First-principles data

tetragonal BaSrBiF [No. 129]
functional: EV93
calculated direct band gap: 0.929 eV